Calculated properties

At the PET-MAD-S 1.6 (machine-learned potential) level, In$_{3}$PAs$_{2}$ (P3m1, no. 156) shows a heat of formation of -0.37 eV/atom.